Simulation summary

Formula & Space group & System & Method & Calculated energy band gap [eV] \\
\hline
FrLuSe2 & R-3m & +1.6% biaxial strain in the (10-10) plane & r²SCAN+SOC & 1.96 \\